Simulation summary

cubic ThRu4Sb12 (Im-3) was studied in PBEsol, Reuss's bound at 300 K, where its bulk modulus in the Reuss approximation at 300 K calculated with the PBEsol functional equals 105.5 GPa. cubic ZrAuAl (F-43m) was studied in PBEsol, Reuss's bound at 300 K, where its bulk modulus in the Reuss approximation at 300 K calculated with the PBEsol functional equals 125 GPa. half-Heusler LiGaSn (F-43m) was studied in PBEsol, Reuss's bound at 300 K, where its bulk modulus in the Reuss approximation at 300 K calculated with the PBEsol functional equals 39.6 GPa. Within PBEsol, Reuss's bound at 300 K, orthorhombic LaCr2B6 (Immm) is found to have a bulk modulus in the Reuss approximation at 300 K calculated with the PBEsol functional of 228 GPa. cubic CaHg3 (Pm-3m) was studied in PBEsol, Reuss's bound at 300 K, where its bulk modulus in the Reuss approximation at 300 K calculated with the PBEsol functional equals 40 GPa. Within PBEsol, Reuss's bound at 300 K, PaAs (Fm-3m) is found to have a bulk modulus in the Reuss approximation at 300 K calculated with the PBEsol functional of 123 GPa. inverse perovskite Sc3AlN was studied in PBEsol, Reuss's bound at 300 K, where its bulk modulus in the Reuss approximation at 300 K calculated with the PBEsol functional equals 112.2 GPa. MoBeB (I41md) was studied in PBEsol, Reuss's bound at 300 K, where its bulk modulus in the Reuss approximation at 300 K calculated with the PBEsol functional equals 252 GPa. Within PBEsol, Reuss's bound at 300 K, cubic La3AlO (Pm-3m) is found to have a bulk modulus in the Reuss approximation at 300 K calculated with the PBEsol functional of 71 GPa. Within PBEsol, Reuss's bound at 300 K, orthorhombic Ti2MoSn (Cmcm) is found to have a bulk modulus in the Reuss approximation at 300 K calculated with the PBEsol functional of 147 GPa. Within PBEsol, Reuss's bound at 300 K, hexagonal Zr3O (P6_322) is found to have a bulk modulus in the Reuss approximation at 300 K calculated with the PBEsol functional of 139 GPa. cubic SrNdBi6 (Fm-3m) was studied in PBEsol, Reuss's bound at 300 K, where its bulk modulus in the Reuss approximation at 300 K calculated with the PBEsol functional equals 50 GPa.